Ga8As3Sb5 in P1, No. 1, bismuth substitutional on antimony (site 5 of 5), on 1 of 10 sublattice sites / DFT-HSE06 / density of states within about 0.4 eV of the Fermi level 0.031 states/eV per atom